Computed values

| crystal | space group | method | computed band gap [eV] |
|---|---|---|---|
| RbTaO3 | R-3 | DFT-HSE06 | 6.07 |